Calculated properties

| crystal | space group | case | method | Sc–N nearest-neighbour bond length for charge +1 [angstrom] | displacement of Sc from the lattice site in charge state +1 [angstrom] | Sc–N nearest-neighbour bond length for charge 0 [angstrom] | displacement of Sc from the lattice site in charge state 0 [angstrom] |
|---|---|---|---|---|---|---|---|
| InAl7N8 | Cm | Sc on In's site, an ordered alloy | DFT-r2SCAN | 2.01 | 0.01 | 2.03 | 0.05 |